Calculated properties

- indium gallium zinc oxide in R3m, Mn<sub>Zn</sub>, ordered structure, charge state +1, 4 unpaired electrons, phonon-carrier scattering neglected, defect concentration 1×10²⁰ cm⁻³, directionally averaged: r²SCAN + T-matrix and Boltzmann transport (remark: this method missed its lab check on dopants that give free carriers; the defect's scattering is probably a little low; leaves out scattering by the defect's spin or reorientation; the real, disordered material conducts heat much less well; probably a little high, from the phonon mesh) κ<sub>L</sub> reduction at room temperature 9.1 %, thermal resistivity increment ΔW (300 K) 4.2 m K/kW
- the (30-31)[1-210] symmetric tilt grain boundary in hcp Ti: RPBE (remark: not checked against measurements; may depend on the cell's size) work of separation into two free surfaces 3.26 J/m²
- cluster of 4 Re atoms on the clean β-Si<sub>3</sub>N<sub>4</sub>(0001) surface, lowest-energy structure found, unreacted with the surface: DFT-PBEsol (remark: the same calculation in r2SCAN+rVV10 missed its lab check; the program warned about an electronic state; the surface is metastable, as it has a lower form) energy gain per atom on clustering of isolated adatoms (positive if clustering is favourable) 0.77 eV, ΔE for detaching one adatom to infinite separation on the surface 0.19 eV, E/atom above the bulk metal 1.68 eV, E<sub>b</sub>/n relative to isolated gas-phase atoms (positive = bound) 7.11 eV
- non-crystalline Si<sub>4</sub>O<sub>5</sub>N<sub>2</sub>, reaction Si-N + HCl → Si-Cl + H-N of one molecule with one Si-N bond, lowest of all such bonds tested: r²SCAN on r²SCAN+rVV10 geometries (remark: the same calculation in r2SCAN+rVV10 missed its lab check on reaction energies; a learned potential made the glass) reaction energy ΔE referenced to the isolated molecule and the bare glass, negative if favorable -1.38 eV
- zircon-type ZrSiO<sub>4</sub>, Vac<sub>O</sub>–Vac<sub>O</sub> complex, charge +1, spin 1/2, about C2v symmetry, nucleus: O with 1 Si at 1.63 Å and 2 Zr at 2.05 to 2.29 Å, 5.52 Å from the atom with the most spin, mean of 2 alike: PBEsol on HSE06 geometries isotropic ¹⁷O hyperfine constant A<sub>iso</sub> -6.72 MHz, electron–nuclear dipolar coupling constant T for ¹⁷O (A∥ = A<sub>iso</sub> + 2T) -0.57 MHz, ¹⁷O NQCC -2.75 MHz, Voronoi atomic spin population ρ 0.004 electrons
- Ti2AlN in P63/mmc, Au on N's site: DFT-r2SCAN q<sub>Bader</sub>(Au) -1.96 e, atomic magnetic moment of gold 0 μB, relaxation volume 26.1 Å³, shortest Au-Ti interatomic distance 2.28 angstrom, shortest Au-Al interatomic distance 2.93 angstrom
- niobium diboride in P6/mmm, Cl<sub>i</sub>, p(Cl<sub>2</sub>) = 1 bar, compound formation neglected: PBEsol on rescaled r²SCAN geometries (remark: not checked against measurements; the real crystal is probably full of vacancies, unlike this ideal one; the small cell strains the interstitial, raising its energy) log10 of the chlorine solubility (atoms per host atom) at 100 °C -154.9, log10 of the chlorine solubility (atoms per host atom) at 400 °C -88.1, log10 of the chlorine solubility (atoms per host atom) at 800 °C -57.1
- clean Ru(0001) surface, band of the C-C stretch of CH bonded to two C and Co (mixed with the bend of CH bonded to two C and Co; the higher in wavenumber of 2 such; 2 modes per cell) at the reacting site after the step CoCp(CO)2 → Co(C5H5)(CO)* + CO*, in-plane cell area of 1.0 nm²: rev-vdW-DF2 (remark: such values missed their lab check in r2SCAN+rVV10; the product may have lower forms) harmonic band position averaged over modes with intensities as weights 1338 1/cm